First-principles data

When an ordered monolayer of the thiol C12H23F3S (R-SH → RS* + H*, R = 12,12,12-trifluorododecyl, H* on a surface anion) on clean wurtzite ZnO(10-10) (2.98 molecules per nm², 1 per cell) is calculated with r2SCAN+rVV10 on rev-vdW-DF2 geometries (remark: this kind of calculation missed its lab check; such changes were mostly too negative), the coating-induced vacuum level shift without band bending is -0.50 eV.

When an ordered monolayer of the carboxylic acid C13H26O2 (R-COOH → RCOO* + ½ H2, R = dodecyl) on bare WC(0001), ending in W (3.9 molecules per nm², 2 per cell) is calculated with BEEF-vdW on rev-vdW-DF2 geometries (remark: this kind of calculation missed its lab check; such changes were mostly too negative; a carboxylate has bent over, and binds through its carbon too), the ΔWF upon coating is -1.26 eV.

We ran rev-vdW-DF2 on an ordered monolayer of the thiol C12H26S (R-SH → RS* + ½ H2, R = dodecyl) on clean RuAl(110) surface (3.99 molecules per nm², 1 per cell) (remark: this kind of calculation missed its lab check; r2SCAN+rVV10's magnetism here may be an artefact; such changes were mostly too negative) and found that its ΔWF upon coating is -1.25 eV.

We ran r2SCAN+rVV10 on rev-vdW-DF2 geometries on an ordered monolayer of the amine C8H19N (R-NH2 → RNH2*, R = octyl) on clean rutile SnO₂(110) (2.33 molecules per nm², 1 per cell) (remark: this kind of calculation missed its lab check; sensitive to the slab's thickness; such changes were mostly too negative) and found that its coating-induced vacuum level shift without band bending is -2.26 eV.

We ran rev-vdW-DF2 on an ordered monolayer of the amine C10H6F17N (R-NH2 → RNH2*, R = 1H,1H,2H,2H-perfluorodecyl) on clean alpha-Al₂O₃ (1-102) (2.05 molecules per nm², 1 per cell) (remark: this kind of calculation missed its lab check; such changes were mostly too negative) and found that its coating-induced vacuum level shift without band bending is -0.73 eV.

When an ordered monolayer of the alcohol C4H10O (R-OH → RO* + H*, R = butyl, H* on a surface anion) on clean GaN(10-10) surface (3.04 molecules per nm², 1 per cell) is calculated with r2SCAN+rVV10 on rev-vdW-DF2 geometries (remark: this kind of calculation missed its lab check; such changes were mostly too negative), the coating-induced vacuum level shift without band bending is -0.30 eV.

When an ordered monolayer of the amine C6H7N (R-NH2 → RNH2*, R = phenyl) on pristine Ti(0001) (3.85 molecules per nm², 2 per cell) is calculated with optB88-vdW on rev-vdW-DF2 geometries (remark: this kind of calculation missed its lab check; r2SCAN+rVV10's magnetism here may be an artefact; such changes were mostly too negative; noisy by about 0.05 eV; not every molecule is bonded to the surface; a ring has leant over, and binds through its carbons; without spin, though the layer may be magnetic), the ΔWF upon coating is -1.29 eV.

When an ordered monolayer of the aminosilane C16H37NSi (O-H* + R-SiMe2(NMe2) → O-SiMe2R* + HNMe2, R = dodecyl) on 4H-SiC(0001) with one OH on every top-layer Si atom (2.04 molecules per nm², 1 per cell) is calculated with rev-vdW-DF2 (remark: this kind of calculation missed its lab check; on the hexagonally stacked one of this polytype's two terraces; such changes were mostly too negative; the uncoated slab has two close forms, which differ in work function), the coating-induced vacuum level shift without band bending is 0.06 eV.

When an ordered monolayer of the alkyne C12H5F17 (R-C≡CH → RCC* + ½ H2, R = 1H,1H,2H,2H-perfluorodecyl) on pristine Al(111) (2.42 molecules per nm², 1 per cell) is calculated with rev-vdW-DF2 (remark: this kind of calculation missed its lab check; such changes were mostly too negative; a thicker slab binds a little more weakly), the ΔWF upon coating is 0.09 eV.

We ran r2SCAN+rVV10 on rev-vdW-DF2 geometries on an ordered monolayer of the sulfonic acid C8H18O3S (R-SO3H → RSO3* + ½ H2, R = octyl) on bare Ag(111) (4.63 molecules per nm², 1 per cell) (remark: this kind of calculation missed its lab check; such changes were mostly too negative) and found that its ΔWF upon coating is -1.00 eV.

When an ordered monolayer of the carboxylic acid C12H24O3 (R-COOH → RCOO* + ½ H2, R = 11-hydroxyundecyl) on pristine Au(111) (5.49 molecules per nm², 2 per cell) is calculated with rev-vdW-DF2 (remark: this kind of calculation missed its lab check; such changes were mostly too negative; without the herringbone reconstruction), the ΔWF upon coating is -1.12 eV.

We ran r2SCAN+rVV10 on rev-vdW-DF2 geometries on an ordered monolayer of the phosphonic acid C6H7O3P (R-PO(OH)2 → RPO3H* + H*, R = phenyl, H* on a surface anion) on bare RuO2(110) (3.4 molecules per nm², 2 per cell) (remark: this kind of calculation missed its lab check; r2SCAN+rVV10's magnetism here may be an artefact; such changes were mostly too negative; without spin, though the layer may be magnetic) and found that its ΔWF upon coating is -0.61 eV.

When an ordered monolayer of the amine C10H6F17N (R-NH2 → RNH2*, R = 1H,1H,2H,2H-perfluorodecyl) on bare CoSi2(111), ending in a Si-Co-Si trilayer (2.73 molecules per nm², 1 per cell) is calculated with optB88-vdW on rev-vdW-DF2 geometries (remark: this kind of calculation missed its lab check; such changes were mostly too negative; noisy by about 0.05 eV), the ΔWF upon coating is -1.49 eV.

When an ordered monolayer of the phosphonic acid C18H39O3P (R-PO(OH)2 → RPO3H* + ½ H2, R = octadecyl) on pristine Ta-terminated θ-TaN (0001) surface (3.84 molecules per nm², 2 per cell) is calculated with rev-vdW-DF2 (remark: this kind of calculation missed its lab check; such changes were mostly too negative; a head's P has sunk onto the metal, so it's no plain phosphonate; a packing that reacted further is lower, so the layer may not last; a proton has passed between the heads, so the equation gives their average form), the ΔWF upon coating is -2.15 eV.

When an ordered monolayer of the sulfonic acid C8H18O3S (R-SO3H → RSO3* + H*, R = octyl, H* on a surface anion) on bare tetragonal SrTiO3(001), TiO2-ended (3.3 molecules per nm², 1 per cell) is calculated with rev-vdW-DF2 (remark: this kind of calculation missed its lab check; such changes were mostly too negative), the coating-induced vacuum level shift without band bending is -1.15 eV.

We ran BEEF-vdW on rev-vdW-DF2 geometries on an ordered monolayer of the sulfonic acid C12H26O3S (R-SO3H → RSO3* + H*, R = dodecyl, H* on a surface anion) on clean h-La₂O₃(0001) surface (4.99 molecules per nm², 2 per cell) (remark: this kind of calculation missed its lab check; such changes were mostly too negative; includes a rearrangement of the surface) and found that its coating-induced vacuum level shift without band bending is -1.15 eV.

When an ordered monolayer of the phosphonic acid C11H23O3P (R-PO(OH)2 → RPO3H* + H*, R = undec-10-enyl, H* on a surface anion) on HfO₂(001) (monoclinic, clean surface) (3.79 molecules per nm², 1 per cell) is calculated with optB88-vdW on rev-vdW-DF2 geometries (remark: this kind of calculation missed its lab check; such changes were mostly too negative; the surface may rebuild to a lower form; includes a rearrangement of the surface), the coating-induced vacuum level shift without band bending is -1.28 eV.

We ran r2SCAN+rVV10 on rev-vdW-DF2 geometries on an ordered monolayer of the thiol C12H23F3S (R-SH → RS* + ½ H2, R = 12,12,12-trifluorododecyl) on pristine Rh(111) (4.6 molecules per nm², 2 per cell) (remark: this kind of calculation missed its lab check; such changes were mostly too negative) and found that its ΔWF upon coating is 0.23 eV.

When an ordered monolayer of the sulfonic acid C10H5F17O3S (R-SO3H → RSO3* + H*, R = 1H,1H,2H,2H-perfluorodecyl, H* on a surface anion) on ZrO₂(-111) (monoclinic, clean surface) (3.38 molecules per nm², 3 per cell) is calculated with BEEF-vdW on rev-vdW-DF2 geometries (remark: this kind of calculation missed its lab check; such changes were mostly too negative), the coating-induced vacuum level shift without band bending is 0.79 eV.

When an ordered monolayer of the carboxylic acid C9H18O2 (R-COOH → RCOO* + ½ H2, R = octyl) on bare Re(0001) (3.81 molecules per nm², 1 per cell) is calculated with rev-vdW-DF2 (remark: this kind of calculation missed its lab check; such changes were mostly too negative), the ΔWF upon coating is -1.66 eV.

When an ordered monolayer of the alcohol C18H38O (R-OH → RO* + ½ H2, R = octadecyl) on pristine Pt(111) (3.75 molecules per nm², 1 per cell) is calculated with BEEF-vdW on rev-vdW-DF2 geometries (remark: this kind of calculation missed its lab check; such changes were mostly too negative), the ΔWF upon coating is -0.92 eV.

We ran r2SCAN+rVV10 on rev-vdW-DF2 geometries on an ordered monolayer of the aminosilane C11H19NSi (O-H* + R-SiMe2(NMe2) → O-SiMe2R* + HNMe2, R = benzyl) on α-quartz SiO2(0001) with 9.7 geminal silanols per nm² (2.44 molecules per nm², 2 per cell) (remark: this kind of calculation missed its lab check; such changes were mostly too negative) and found that its coating-induced vacuum level shift without band bending is -0.71 eV.

When an ordered monolayer of the thiol C4H10S (R-SH → RS* + ½ H2, R = butyl) on clean ZrN(100) surface (3.82 molecules per nm², 2 per cell) is calculated with r2SCAN+rVV10 on rev-vdW-DF2 geometries (remark: this kind of calculation missed its lab check; such changes were mostly too negative), the ΔWF upon coating is 0.94 eV.

When an ordered monolayer of the thiol C6H6S (R-SH → RS* + ½ H2, R = phenyl) on clean NiAl(110) surface (3.46 molecules per nm², 2 per cell) is calculated with optB88-vdW on rev-vdW-DF2 geometries (remark: this kind of calculation missed its lab check; such changes were mostly too negative; noisy by about 0.05 eV), the ΔWF upon coating is -1.11 eV.